formula, space group, system, theory, result
Mo2SeS3, -, "isolated sheet, +1.6% biaxial strain in its plane", DFT (PBEsol), ionization energy 5.73 eV
Al2NP, No. 156, +0.75% biaxial strain in the (0001) plane, DFT (PBE), V/N 15.5 Å^3/atom